DFT results

According to r2SCAN+U, KU3O9 in Cmmm has an O 2p orbital occupancy per atom of 4.5 and a VBM-referenced center of mass of the occupied O 2p partial DOS of -2.91 eV.

At the r2SCAN meta-GGA level, BaPd2Ge in Pmmn shows a Ba 5p orbital occupancy per atom of 6.0, a centre of gravity of the occupied Ba 5p states with respect to the Fermi energy of -14.12 eV, a Pd 4d orbital occupancy per atom of 9.4, a centre of gravity of the occupied Pd 4d states with respect to the Fermi energy of -3.32 eV, a Ge 4s orbital occupancy per atom of 1.5 and a centre of gravity of the occupied Ge 4s states with respect to the Fermi energy of -8.99 eV.

According to r2SCAN+U, YBi3Cr4O12 in Pm has a Cr 3d orbital occupancy per atom of 4.1, a VBM-referenced center of mass of the occupied Cr 3d partial DOS of -2.54 eV, an O 2p orbital occupancy per atom of 5.0 and a VBM-referenced center of mass of the occupied O 2p partial DOS of -3.53 eV.

At the r2SCAN meta-GGA level, Sc2GaBi in Cmcm shows a Bi 6s orbital occupancy per atom of 1.7, a centre of gravity of the occupied Bi 6s states with respect to the Fermi energy of -11.08 eV, a Bi 6p orbital occupancy per atom of 3.9 and a centre of gravity of the occupied Bi 6p states with respect to the Fermi energy of -2.54 eV.

At the r2SCAN meta-GGA level, MoCrP in P-62m shows a Mo 4d orbital occupancy per atom of 5.4, a centre of gravity of the occupied Mo 4d states with respect to the Fermi energy of -3.17 eV, a Cr 3d orbital occupancy per atom of 5.2, a centre of gravity of the occupied Cr 3d states with respect to the Fermi energy of -2.43 eV, a P 3p orbital occupancy per atom of 3.5 and a centre of gravity of the occupied P 3p states with respect to the Fermi energy of -5.61 eV.

According to r2SCAN meta-GGA, MnPd3Ge2 in Pnma has a Mn 3d orbital occupancy per atom of 5.5, a centre of gravity of the occupied Mn 3d states with respect to the Fermi energy of -3.39 eV, a Pd 4d orbital occupancy per atom of 9.3, a centre of gravity of the occupied Pd 4d states with respect to the Fermi energy of -3.71 eV, a Ge 4s orbital occupancy per atom of 1.5 and a centre of gravity of the occupied Ge 4s states with respect to the Fermi energy of -9.45 eV.

At the r2SCAN meta-GGA level, AgRhAsO6 in P-31c shows an Ag 4d orbital occupancy per atom of 9.4, a centre of gravity of the occupied Ag 4d states with respect to the Fermi energy of -2.96 eV, a Rh 4d orbital occupancy per atom of 6.8, a centre of gravity of the occupied Rh 4d states with respect to the Fermi energy of -3.87 eV, an As 4s orbital occupancy per atom of 0.7 and a centre of gravity of the occupied As 4s states with respect to the Fermi energy of -9.74 eV.

According to r2SCAN meta-GGA, Ce3GaS6 in Cmc2_1 has a S 3p orbital occupancy per atom of 4.6 and a VBM-referenced center of mass of the occupied S 3p partial DOS of -3.27 eV.

At the r2SCAN meta-GGA level, Ni3GeSe2S2 in C2 shows a Ni 3d orbital occupancy per atom of 8.7, a VBM-referenced center of mass of the occupied Ni 3d partial DOS of -2.12 eV, a Ge 4s orbital occupancy per atom of 1.4, a VBM-referenced center of mass of the occupied Ge 4s partial DOS of -9.95 eV, a Ge 4p orbital occupancy per atom of 2.2 and a Se 4p orbital occupancy per atom of 4.6.

At the r2SCAN meta-GGA level, FeRhPt in Cmcm shows a Fe 3d orbital occupancy per atom of 6.4, a centre of gravity of the occupied Fe 3d states with respect to the Fermi energy of -3.62 eV, a Rh 4d orbital occupancy per atom of 8.4, a centre of gravity of the occupied Rh 4d states with respect to the Fermi energy of -2.59 eV, a Pt 5d orbital occupancy per atom of 9.0 and a centre of gravity of the occupied Pt 5d states with respect to the Fermi energy of -3.70 eV.

According to r2SCAN meta-GGA, PrRhGe in Pnma has a Ge 4p orbital occupancy per atom of 2.8 and a centre of gravity of the occupied Ge 4p states with respect to the Fermi energy of -2.88 eV.

At the r2SCAN meta-GGA level, SrHfGeO5 in C2/c shows an O 2p orbital occupancy per atom of 5.1 and a VBM-referenced center of mass of the occupied O 2p partial DOS of -2.01 eV.

At the r2SCAN meta-GGA level, Li2CdSiO4 in Pmn2_1 shows a Cd 4d orbital occupancy per atom of 9.9, a VBM-referenced center of mass of the occupied Cd 4d partial DOS of -6.21 eV, a Si 3p orbital occupancy per atom of 0.9, a VBM-referenced center of mass of the occupied Si 3p partial DOS of -3.47 eV, an O 2p orbital occupancy per atom of 5.3 and a VBM-referenced center of mass of the occupied O 2p partial DOS of -2.00 eV.

According to r2SCAN meta-GGA, Pd4Ag3Bi in I4/mmm has a Pd 4d orbital occupancy per atom of 9.4, a centre of gravity of the occupied Pd 4d states with respect to the Fermi energy of -2.56 eV, an Ag 4d orbital occupancy per atom of 9.8, a centre of gravity of the occupied Ag 4d states with respect to the Fermi energy of -4.49 eV, a Bi 6s orbital occupancy per atom of 1.7 and a centre of gravity of the occupied Bi 6s states with respect to the Fermi energy of -11.57 eV.

According to r2SCAN meta-GGA, Ti3PdPt2 in Cmmm has a Ti 3d orbital occupancy per atom of 2.8, a centre of gravity of the occupied Ti 3d states with respect to the Fermi energy of -2.05 eV, a Pd 4d orbital occupancy per atom of 9.2, a centre of gravity of the occupied Pd 4d states with respect to the Fermi energy of -3.94 eV, a Pt 5d orbital occupancy per atom of 8.9 and a centre of gravity of the occupied Pt 5d states with respect to the Fermi energy of -4.15 eV.

According to r2SCAN+rVV10, SrLa2As3 in P-3m1 has a La 5d orbital occupancy per atom of 2.0, a La 4f orbital occupancy per atom of 0.2, a centre of gravity of the occupied La 4f states with respect to the Fermi energy of -0.68 eV, an As 4s orbital occupancy per atom of 1.6, a centre of gravity of the occupied As 4s states with respect to the Fermi energy of -9.09 eV and an As 4p orbital occupancy per atom of 4.1.

According to r2SCAN meta-GGA, La3Mn4Si4 in I-43m has a La 5d orbital occupancy per atom of 2.2, a centre of gravity of the occupied La 5d states with respect to the Fermi energy of -2.49 eV, a La 4f orbital occupancy per atom of 0.2, a centre of gravity of the occupied La 4f states with respect to the Fermi energy of -1.54 eV, a Mn 3d orbital occupancy per atom of 5.7 and a centre of gravity of the occupied Mn 3d states with respect to the Fermi energy of -2.61 eV.

According to r2SCAN+U+rVV10, Mn3SnBr8 in R-3m has a Mn 3d orbital occupancy per atom of 5.2, a VBM-referenced center of mass of the occupied Mn 3d partial DOS of -4.14 eV, a Sn 5s orbital occupancy per atom of 2.0, a VBM-referenced center of mass of the occupied Sn 5s partial DOS of -5.02 eV, a Sn 5p orbital occupancy per atom of 1.5 and a Br 4p orbital occupancy per atom of 5.5.

According to r2SCAN+U, PaNpVO6 in P-31c has a Pa 6d orbital occupancy per atom of 1.6, a VBM-referenced center of mass of the occupied Pa 6d partial DOS of -4.90 eV, a Pa 5f orbital occupancy per atom of 1.5, a VBM-referenced center of mass of the occupied Pa 5f partial DOS of -3.37 eV, a Np 6d orbital occupancy per atom of 1.3 and a VBM-referenced center of mass of the occupied Np 6d partial DOS of -4.62 eV.

According to r2SCAN meta-GGA, KPbVO4 in Pnma has a K 3p orbital occupancy per atom of 6.0, a VBM-referenced center of mass of the occupied K 3p partial DOS of -11.78 eV, a Pb 6s orbital occupancy per atom of 1.8, a VBM-referenced center of mass of the occupied Pb 6s partial DOS of -5.16 eV, a Pb 6p orbital occupancy per atom of 0.9 and a VBM-referenced center of mass of the occupied Pb 6p partial DOS of -2.97 eV.

According to r2SCAN+rVV10, LiTl3Br4 in Pmn2_1 has a Tl 6s orbital occupancy per atom of 1.9, a VBM-referenced center of mass of the occupied Tl 6s partial DOS of -3.81 eV, a Tl 6p orbital occupancy per atom of 0.9, a Br 4p orbital occupancy per atom of 5.5 and a VBM-referenced center of mass of the occupied Br 4p partial DOS of -1.81 eV.

At the r2SCAN+rVV10 level, RbK3ZnSb2 in P6_3/mmc shows a Rb 4p orbital occupancy per atom of 6.0, a VBM-referenced center of mass of the occupied Rb 4p partial DOS of -12.10 eV, a K 3p orbital occupancy per atom of 6.0, a VBM-referenced center of mass of the occupied K 3p partial DOS of -14.52 eV, a Zn 3d orbital occupancy per atom of 10 and a VBM-referenced center of mass of the occupied Zn 3d partial DOS of -6.84 eV.

At the r2SCAN meta-GGA level, L21 ScNi2Sn shows a Sn 5p orbital occupancy per atom of 3.3 and a centre of gravity of the occupied Sn 5p states with respect to the Fermi energy of -3.80 eV.

According to r2SCAN meta-GGA, Sc3SnS6 in R-3 has a Sc 3d orbital occupancy per atom of 1.6, a Sn 5s orbital occupancy per atom of 1.5, a VBM-referenced center of mass of the occupied Sn 5s partial DOS of -6.82 eV, a Sn 5p orbital occupancy per atom of 1.8, a S 3p orbital occupancy per atom of 4.8 and a VBM-referenced center of mass of the occupied S 3p partial DOS of -3.35 eV.